First-principles data

Zr-site Sc in Zr2ON2 (C2/m, monoclinic) was studied in the study of a defect (r2SCAN, against HSE06's band edges, with one trapped carrier's self-interaction removed), where its classical capture barrier equals 2.01 eV, its acceptor PL peak energy equals 2.09 eV and its ΔE_f of the defect at midgap under optimal growth conditions for its formation equals 1.20 eV.